Simulation summary

formula  system  theory  remark  energy relative to AbA BaC stacking [meV per unit cell]  interlayer spacing between the facing atomic planes [Å]  electrostatic potential step (vacuum above minus below) [mV]
antiparallel bilayer of CdI2-type ZnCl2 on H-MoTe2 in AbA AcB stacking  registry given bottom first, anions in caps, strained to a shared lattice constant a  LDA  not checked against measurements  46.15  3.881  71.0